Calculated properties

With r²SCAN ΔSCF on r²SCAN+rVV10 geometries, we obtain for a surface Zn atom (bonded to 3 O, and to N of the adsorbate; 1.3 Å below the adsorbate-free surface's top heavy atom) beside reacted trisilylamine (split into H8NSi3 (on O and Zn) and H (on Zn)) on hydroxylated wurtzite ZnO(0001), with 5.6 bridging OH per nm² (coverage 0.92 per nm²) (remark: its lab check passed, but had no case like this; the slab has an unscreened polarization field; the slab's own field lowers the top's lines by roughly 0.2 eV against the substrate's; other products may be lower) a core-level Zn 2p3/2 binding-energy shift (relative to the substrate's own line) of 0.42 eV and an initial-state part of the Zn 2p3/2 shift (relative to the substrate's own line) of 0.42 eV.